Calculated properties

formula; symmetry; system; theory; result; experimental value
AgZn2AlTe4; I-42m; -; hybrid DFT (HSE06); computed lowest direct bandgap 2.08 eV; -
MnFeNi2B4 (112); Imm2; -; DFT (r2SCAN); specific surface energy 2.0 J/m²; -
thortveitite-type Sc2Si2O7; -; -; hybrid DFT (HSE06); "computed lowest direct bandgap 6.57 eV; D_calc 3.39 g/cm³; decomposition energy (negative if stable) -26 meV per atom"; density 3.3 g/cm³ (thortveitite)
Zn3MoO4; P-4m2; -; r²SCAN+U; enthalpy of formation -1.6 eV per atom; -
Li2Ni19Si6O32; C2/m; -; DFT (r2SCAN); computed energy band gap 1.9 eV; -
(NO)(AsF6); P1; -; r²SCAN+rVV10; compression modulus 23 GPa; -
Zr9S2; P21/c; wavelength: 633, thickness: 10; DFT-PBEsol; "lowest plasma energy ħω_p over all polarisations 1.64 eV; ratio of the second-largest to the largest principal plasma energy 0.88; reflectance (633 nm) 60 %; LSPR quality factor −ε′/ε″ (λ = 633 nm) 0.11; lightness L* 81; a* (redness/greenness) 0.00"; -
L12 Pd3Sn (110); Pm-3m; -; DFT (r2SCAN); work function φ 4.6 eV; -
NaAl4W3Re4O27; P21; -; DFT (r2SCAN); net magnetization 0.0 Bohr magnetons per atom; -
In2SeS; R3m; -; DFT (r2SCAN); "D_calc 4.86 g/cm³; decomposition energy (negative if stable) 7 meV per atom; cohesive energy (E_coh) 3.26 eV per atom"; -
La6Ir3O; Cmc21; -; DFT (r2SCAN); "r2SCAN plasma frequency 1.51 eV; 300 K resistivity of 8-nm-wide square nanowires calculated with the r²SCAN functional 244.9 uOhm cm; phonon contribution to the resistivity at 77 K (Ziman formula, r2SCAN meta-GGA) 52.02 uOhm cm; Drude momentum relaxation time at room temperature calculated with r²SCAN 9.0 fs; phonon-limited temperature coefficient of resistivity α (300 K) 0.343 % per K; maximum-to-minimum directional resistivity ratio from the r²SCAN functional 1.34"; -
PtZn4; Im-3m; -; DFT (r2SCAN); "D_calc 8.09 g/cm³; decomposition energy (negative if stable) 69 meV per atom"; -
FeCo4Si; P3m1; -; DFT (r2SCAN); enthalpy of formation -0.2 eV per atom; -
HfBeSi; P63/mmc; -; DFT (r2SCAN); atomic volume 14 A^3/atom; -
Zn4Si10O23F2; C2; (100) surface; DFT (r2SCAN); specific surface energy 1.0 J/m²; -
NaCa2ScO4; Cmmm; -; an optimally tuned hybrid; computed energy band gap 6.5 eV; -
AuCdZn2; Cmcm; -; DFT-PBEsol; net magnetization 0.0 Bohr magnetons per atom; -
TaMo2Sn; P42/mmc; -; DFT (r2SCAN); enthalpy of formation 0.0 eV per atom; -
MgTi(BO3)2; R-3; temperature: 300; r²SCAN+U; r²SCAN+U Boltzmann transport lattice thermal conductivity κ_lat along [001] at room temperature 10.20 W/m-K; -
Na2CaMg3Al2S8; P1; -; r²SCANh; "computed lowest direct bandgap 4.74 eV; D_calc 2.05 g/cm³; decomposition energy (negative if stable) 55 meV per atom"; -
Ca5Al6O14; Cmc21; -; Boltzmann equation in the hybrid HSE06; "ratio of coherences' conductivity κC to total lattice thermal conductivity at room temperature (Boltzmann equation, HSE06) 31.90 %; mean phonon Γ/ω (HSE06, 300 K) 2.4 %"; -
Fe4Ni5Zn; P4/m; -; DFT (r2SCAN); "max. atomic moment 2.97 μ_B; magnetization 1.51 T; absolute value of the spin polarization at EF 46 %; E(lowest non-FM order) − E(FM) 83 meV per magnetic atom"; -
Li16Hf8WMo7O48; R3; -; r²SCAN+U; atomic volume 11 A^3/atom; -
Ba4BiSb3O12; R-3; -; DFT (r2SCAN); net magnetization 0.0 Bohr magnetons per atom; -